We ran r²SCAN on the sodium lithium phosphide NaLi₂P [Fm3̄m, cubic] and found that its V/N is 15.2 Å3/atom. We ran LDA on ordered In₀.₂₅Al₀.₇₅Sb [R3m, rhombohedral] (remark: doubtful) and found that its conduction-band effective mass is 0.19 mₑ. We ran PET-OMat-S+D3(BJ) (machine-learned potential) on ordered Si₀.₅Sn₀.₅ [P6̄m2, hexagonal] ((0001) in-plane biaxial strain of -0.8%) and found that its E_strained − E_unstrained is 1.562 meV/atom and its ⟨σ_∥⟩ (tension positive) is -1.171 GPa. When PdAgSn₂ intermetallic [P3̄m1, trigonal] is calculated with r²SCAN, the θ_D from the mean sound velocity is 193.4 K. We ran r²SCAN on W₂RuAl₅ intermetallic [P4/mmm, tetragonal] and found that its V/N is 14.8 Å3/atom. When ZrMo₂ Laves phase ((001) in-plane biaxial strain of +1.2%) is calculated with GGA-PBEsol, the (ρλ)_c is 11.81 10⁻¹⁶ Ω m², the E_strained − E_unstrained is 3.929 meV/atom and the ⟨σ_∥⟩ (tension positive) is 2.828 GPa. When B2 CuSc [Pm-3m] is calculated with MACE-MPA-0 (machine-learned potential), the longitudinal sound speed in the polycrystalline material is 5.111 km s⁻¹, the aggregate shear-wave velocity V_S is 2.852 km s⁻¹ and the θ_D from the mean sound velocity is 365.2 K. We ran GGA-PBEsol on MgGeO2 [R-3m] and found that its θ_D from the mean sound velocity is 540.9 K.